DFT results

r2SCAN meta-GGA run on InGaZnO₄ in #160, Re substitutional on Zn, on 1 of 4 sublattice sites finished: lattice parameter along the a axis = 3.341 Å, lattice parameter c = 26.00 Å, ⟨d⟩ from the doped site to its 4 NNs = 2.017 Å, volume change per atom = 2.795 %
r2SCAN meta-GGA run on MgHg₃Zn₂S₆ in #8, Al substitutional on Zn (site 1 of 2), on 1 of 6 sublattice sites finished: lattice parameter along the a axis = 15.08 Å, length of lattice vector b = 4.000 Å, lattice parameter c = 9.603 Å, ⟨d⟩ from the doped site to its 4 NNs = 2.287 Å, volume change per atom = 0.829 %
DFT-LDA run on K₂NaLiAg₄I₈ in #16 (remark: doubtful: it includes the strain energy of another functional's geometry) finished: ΔEf = -0.94 eV/atom
DFT (PBEsol) run on Pd₂AuTe₆ in #162 finished: N(E) within ~0.4 eV of EF = 0.526 states/eV per atom
HSE06 hybrid DFT run on HfSnGe₂O₈ in #12, neutral O-site vacancy (next to 1 Ge, 1 Hf and 1 Sn), 36-atom host supercell finished: average outward movement of the atoms coordinating the defect site = -0.009 Å, maximum atomic displacement in the host lattice = 0.400 Å
r2SCAN+D3(BJ)-ATM run on ZrSe2 in R-3m, sheet, 1 layer finished: directionally averaged hole effective mass (harmonic mean) = 0.201 m0
DFT (PBEsol) run on Zr₂VAuN in #123, Cr substitutional on vanadium, with 25% chromium finished: N(E) within ~0.4 eV of EF = 0.660 states/eV per atom, spin polarisation near the Fermi level = 0.86 %, total spin moment per cell = 0.664 μ_B, highest spin moment of any atom = 0.709 μ_B
DFT (PBEsol) run on Hf₂ZnSi(010) slab in #11, film 9.2 angstroms in thickness finished: N(E) within ~0.2 eV of EF = 0.852 states/eV per atom